SrNaSb (space group Pnma) was studied in r2SCAN+rVV10, where its cell volume per atom equals 31.6 Å³/atom.

GaSnO₄B (space group Pnma) was studied in DFT-HSE06, where its computed band gap equals 3.96 eV.

cubic Mg₃AsBr₃ was studied in r2SCAN+rVV10, where its volumetric mass density equals 3.94 g cm⁻³, its E_hull (compound itself excluded from the hull) equals 82 meV atom⁻¹ and its crystal binding energy relative to isolated atoms equals 3.15 eV per atom.

Within DFT-r2SCAN, NaHTe (space group R3m) is found to have a cell volume per atom of 24.3 Å³/atom.

CoRaTlF₆ (space group F4̄3m) was studied in r2SCAN+U, where its cell volume per atom equals 15.8 Å³/atom.

InY₃Sb₄O₁₆ (space group P2) was studied in a calculation of effective masses (r2SCAN on HSE06's structure, without spin-orbit coupling), where its lowest hole effective mass in any crystal direction equals 3.59 m_0, its highest hole effective mass in any crystal direction equals 7.50 m_0, its energy separation between the highest and second-highest valence bands at the VBM k-point equals 0.14 eV, its minimum interband spacing to the next-higher band over near-edge electron states equals 1.47 eV, its smallest separation ΔE_min to the next band for near-edge hole states equals 0.01 eV and its abs(Ec↑ − Ec↓) equals 0.00 eV.

Within DFT-r2SCAN, ZnCuYP₂ (space group P2/m) is found to have an enthalpy of formation of -0.91 eV per atom.

Within DFT-r2SCAN, Sc2B3H (space group R-3m) is found to have an enthalpy of formation of -0.83 eV per atom.